Formula & Symmetry & Method & Remark & Result \\
\hline
HoAcO3 & Pnma & r²SCAN & 4f levels left out & energy above hull 0.0 meV/atom; density 9.25 g/cm³ \\
La3Ni2Si3 & Cmcm & r²SCAN & - & shear modulus 38.6 GPa; Young's modulus 99.8 GPa; Poisson ratio 0.29; density 5.86 g/cm³; hydrostatic bulk modulus 80.6 GPa; universal anisotropy index 0.14 \\
C14H22Cl4N4 & P-1 & r²SCAN+rVV10 & - & elastic constant (C44) 6.1 GPa; elastic constant (C55) 9.3 GPa; elastic constant (C66) 7.4 GPa; elastic constant (C14) -1.4 GPa; elastic constant (C15) 6.2 GPa; elastic constant (C16) 0.5 GPa \\
CaPdC₂O₆ & R3̄ & r²SCAN & - & hole mass (in the ab plane) 4.2 m_e \\
In₃CdK₃Br₈ & R3̄m & r²SCAN+rVV10 shifted to the HSE06 gap & - & onset of direct absorption at 1 per μm 3.63 eV; theoretical onset above band gap 0.10 eV; onset of direct absorption at 10 per μm 4.03 eV; direct absorption at 589 nm 0.00 per μm; efficiency of an ideal solar cell 0.5 μm thick by direct absorption 0.7 % \\
F-type Sm₂Si₂O₇ & - & r²SCAN & - & elastic constant (C45) -1.7 GPa; elastic constant (C46) -14.4 GPa; elastic constant (C56) -3.3 GPa \\
Ga₃Pt₄MgBa₂ & P4̄m2 & r²SCAN & - & permittivity at 633 nm (ε1) -4.9; permittivity at 633 nm (ε2) 15 \\
CaHPO₃·H₂O & P2₁/c & HSE & - & theoretical least direct gap 8.13 eV; theoretical band gap with spin-orbit coupling 8.11 eV \\